First-principles data

PBE gives TaNb2N3 (P21/m, monoclinic) (-1% uniaxial strain along [001]) a density of states within about 0.4 eV of the Fermi level of 0.411 states/eV per atom. PBEsol predicts that Ni6AuCu2Sn3 (Immm, orthorhombic) (-2% biaxial strain in the (100) plane) has a density of states within about 0.4 eV of the Fermi level of 0.531 states/eV per atom, an energy relative to the unstrained cell of 8.983 meV/atom and a mean in-plane stress, positive in tension of -5.528 GPa.